Co15Al4 intermetallic (P4/mmm, #123) / MEAM (force field) / frequency of the lowest Γ-point optical mode (negative values denote imaginary frequencies) 70.63 cm^-1
rock salt KI, under an applied pressure of 4 GPa / HSE06@PBE / calculated E_g 5.37 eV; vs experiment: KI (B1 (NaCl-type), Fm-3m) at ambient pressure: band gap = 6.2 eV
yttrium scandium titanium oxide YScTi2O7 (C2, #5) / PBEsol / volume 13.7 Å³ per atom
NaLiCl2 (P4/mmm), -3% biaxial strain in the (001) plane / B3LYP / calculated direct gap E_g,dir 7.343 eV
LaOI (P4/nmm, #129) / PBEsol (remark: without LO-TO splitting) / highest optical phonon frequency at Γ 457 cm^-1
LaMn4C4 (P42/n) / PBE / formation energy from the elements -0.03 eV atom⁻¹
ordered GaP0.5As0.25Sb0.25 (Cm, #8) / PET-OMAD-S (machine-learned potential) / formation energy from the elements -0.28 eV atom⁻¹
lead ruthenium oxide PbRu3O8 (Cmmm, #65), under biaxial strain of -1.5% in the (001) plane / PBE / volume 11.4 Å³ per atom